Computed values

compound	space group	system	functional	ionization energy [eV]
Ca2AuTaO6	P21/m	(12-1) surface	DFT-r2SCAN	6.74
CuAl2AsSe2	I-4m2	(001) surface	r²SCAN+rVV10	4.97